Simulation summary

orthorhombic Mg2Lu (Cmcm), compare: structure
functional: PBEsol against the same structure
energy in PBEsol above the lower structure in its try's report: 3 meV per atom